Computed values

compound  space group  case  theory  result
monoclinic ordered Si0.5Ge2.5N4  Pm  (001)-plane biaxial strain: +1%  DFT-LDA  lattice constant a 8.025 Å; lattice constant b 3.074 Å; lattice constant c 7.929 Å; density 4.951 g/cm³; mean distance to the nearest neighbour 1.808 Å; shortest distance from N to its first shell of neighbours 1.731 Å
CoNi3Si8  Cmmm  +1% biaxial strain in the (001) plane  GGA-PBEsol  lattice constant a 7.646 Å; lattice constant b 10.80 Å; lattice constant c 3.765 Å; density 4.909 g/cm³; mean distance to the nearest neighbour 2.314 Å; shortest distance from Ni to its first shell of neighbours 2.328 Å